Simulation summary

* Ru(0001) (clean surface), reaction [C2H5O]* + Ru(EtCp)2 → EtCp* + [C2H5O]Ru(EtCp) (Ru(EtCp)2 = bis(ethylcyclopentadienyl)ruthenium) at a full inhibitor layer of ethanol (bound by EtOH → C2H5O* + ½ H2; 5.7 per nm²), simulation cell cross-section 1.57 nm²: optB88-vdW//r2SCAN+rVV10 (remark: not checked against measurements; from a constrained structure, not a true saddle; the top may be a constrained point on the way into the layer) ΔE<sub>TS</sub> (vs. separated reactants) 2.41 eV
* amorphous ZrO2, reaction Zr-O + H2 → Zr-H + H-O of one molecule with one Zr-O bond, lowest found in a search over such bonds: r2SCAN on r2SCAN+rVV10 geometries (remark: barely checked against measurements; a learned potential made the glass; probably about 0.2 eV too low, to judge by coupled cluster on molecules; the search is unsure in glasses with a metal; the attacked bond doesn't fully break; a higher saddle may lie on the way) transition state energy E<sub>TS</sub> (referenced to the free gas and pristine glass) 0.99 eV
* amorphous SiOCN network in which 11% of the atoms are hydrogen (simulation cell Si<sub>40</sub>O<sub>40</sub>N<sub>18</sub>C<sub>10</sub>H<sub>14</sub>), reaction Si-O + HF → Si-F + H-O of one molecule with one Si-O bond, at one 1.65 Å bond picked for a low transition state, with the attacked Si bonded to 1 O, 2 N and 1 C, and the leaving O to 2 Si at an angle of 121° to the bond: r2SCAN on r2SCAN+rVV10 geometries (remark: barely checked against measurements; the glass is a bond-switching model; probably about 0.2 eV too low, to judge by coupled cluster on molecules; the highest of 2 saddles) transition state energy E<sub>TS</sub> (referenced to the free gas and pristine glass) 0.25 eV, activation barrier ΔE‡ referenced to the molecule's most stable precursor state at the bond 0.74 eV
* amorphous HfO2 with 6.7 OH per nm², reaction O-H* + HfCp(NMe2)3 → O-Hf(C5H5)(NMe2)2* + HNMe2 (HfCp(NMe2)3 = (cyclopentadienyl)tris(dimethylamido)hafnium) at a full inhibitor layer of aniline (bound by aniline + OH* → C6H6N* + H2O; 4.2 per nm²), less one molecule per cell,, 1.19 nm² cell: optB88-vdW//r2SCAN+rVV10 (remark: not checked against measurements; a surface atom is drawn up, over an unknown barrier; an unconfirmed saddle; one patch of a glass that a learned potential made) ΔE<sub>TS</sub> (vs. separated reactants) 0.23 eV, reaction barrier from the adsorbed state 1.29 eV, TS energy on the inhibited surface relative to that on the uninhibited surface, each at its best site 1.96 eV
* model Ru native oxide: disordered RuO<sub>2</sub> overlayer on Ru(0001), 3.8 OH per nm², reaction O-[C4H12NSi]* + MoCl5 → O-MoCl4* + [C4H12NSi]Cl* at a full inhibitor layer of bis(dimethylamino)dimethylsilane (bound by SiMe2(NMe2)2 + H* → SiC4H12N* + C2H7N; 1.9 per nm²), less one molecule per cell,, simulation cell cross-section 1.57 nm²: r2SCAN+rVV10 (remark: not checked against measurements; a lower path may exist; from a constrained structure, not a true saddle; one patch of a glass that a learned potential made) ΔE<sub>TS</sub> (vs. separated reactants) 2.24 eV
* Cu<sub>2</sub>O(100) with 5.6×10¹⁴ cm⁻² bridging OH (copper native oxide model), reaction O-H* + Hf(NMe2)4 → O-Hf(NMe2)3* + HNMe2 (Hf(NMe2)4 = tetrakis(dimethylamido)hafnium) at a full inhibitor layer of 3-hexyne (bound by hexyne + H* → C6H11*; 2.8 per nm²), simulation cell cross-section 1.43 nm²: r2SCAN+rVV10 (remark: not checked against measurements) ΔE<sub>TS</sub> (vs. separated reactants) 1.08 eV, reaction barrier from the adsorbed state 1.67 eV, reaction energy from the separated reactants to the adsorbed products 0.97 eV, energy of the separated products relative to the separated reactants 0.37 eV
* clean Si(001)-2x1, reaction SiH2(g) → SiH2* (addition to dangling bonds; the Si atom bridges the two sites) at neighbouring atoms of two dimers in one row (bare Si and bare Si), periodic surface cell, 2.36 nm²: HSE06-D3(BJ)//r2SCAN+rVV10 (remark: r2SCAN+rVV10 missed its lab check on barriers; a lower path may exist; a state with two lone dangling bonds may have a lower, spin-polarized form; a structure isn't fully relaxed) relative energy of the transition state (zero = separated reactants) -2.50 eV
* amorphous Al<sub>2</sub>O<sub>3</sub> with 7.2 OH/nm², reaction Mo(C6H6)2 → Mo(C6H6)* + C6H6 at a full inhibitor layer of acetylacetone (enol) (bound by Hacac + OH* → C5H7O2* + H2O; 3.6 per nm²), less one molecule per cell,, simulation cell cross-section 1.11 nm²: HSE06-D3(BJ)//r2SCAN+rVV10 (remark: not checked against measurements; a lower path may exist; a structure isn't fully relaxed; from a constrained structure, not a true saddle; one patch of a glass that a learned potential made; the constraint may raise the top; the slab has a lower form; the true top may be higher) ΔE<sub>TS</sub> (vs. separated reactants) 2.09 eV, TS energy on the inhibited surface relative to that on the uninhibited surface, each at its best site 1.27 eV